crystal, space group, system, theory, remark, result
TiN, "Fm-3m, #225", "[011]-oriented step edge on the (100) face, unreconstructed single-layer step, vicinal (7 -1 1) surface, terrace width 10.4 Å, most stable edge termination in PBEsol at mid-range chemical potentials, lowest-coordinated atom 3-fold N, excess of 0.5 N atoms per period relative to bulk plus terraces", LDA on rescaled PBEsol geometries, the same calculation in r2SCAN+rVV10 missed its lab check, E_step per period (μ halfway between the pure-element limits) 1139 meV; E_step per unit length (μ midway between the pure-element limits) 385.4 meV/Å; ledge energy per edge period in equilibrium with a pure titanium reservoir 2229 meV; ledge energy per edge period in equilibrium with a pure nitrogen reservoir 50 meV
gaseous MoF5(NCO), -, name: pentafluoro(isocyanato)molybdenum, ωB97M-V//ωB97X-D3(BJ), not checked against measurements; far from the other functionals; a structure keeps a stray imaginary mode, anion VDE 4.87 eV
gas-phase dissociation MoO2Cl(OiPr) → MoOCl(OiPr) + O, -, -, ωB97M-V//ωB97X-D3(BJ), not checked against measurements, ΔE_diss(0 K) 6.05 eV
diamond cubic Si, -, "substitutional N (N_Si), q = -1, N displaced from the lattice site after relaxation", r²SCAN + T-matrix, not checked against measurements, resonant frequency of phonon–defect scattering 2.9 THz
Fe on Se's site in free-standing monolayer 2H-WSe2, -, -, rev-vdW-DF2, not checked against measurements, formation energy when neutral (from bcc Fe and solid Se) 4.10 eV
Al-terminated Al3Ti(110) with an adlayer of AlCl, -, slab cell with a surface area of 1.4 nm², optB88-vdW//rev-vdW-DF2, not checked against measurements; the surface itself rearranges, integral adsorption energy per adsorbate at 8.6 nm⁻² (negative if bound) -1.82 eV; integral adsorption energy per adsorbate at 11.4 nm⁻² (negative if bound) -1.60 eV
SrVO3/t-KNbO3 (P4mm)/SrVO3 (001) junction with VO2-terminated electrodes at zero bias (short circuit), -, "KO-terminated film of 17 cation planes, cubic perovskite SrVO3 electrodes coherently strained to the film, sharp interfaces, monodomain", r²SCAN+rVV10, "not checked against measurements; carriers spilled into the film in r2SCAN+rVV10, so barriers and fields reflect a pinned band edge, not the interface", P_z(E = 0) of the mid-film structure 35.6 μC/cm²
(O2)_i in amorphous In–Ga–Zn–O (In:Ga:Zn = 1:4:1), -, "E_F at CBM, vs. O2(g), site bordering a void, molecular O2 with S = 1 for q = 0, one O without metal bonds, the other with O–In bond length 2.62 Å", DD-PBE0, "a learned potential made the glass; not checked against measurements, and a related check on crystals missed; without dispersion; one site in one model; includes a lasting rearrangement of the glass", "defect formation energy, q = 0 1.71 eV"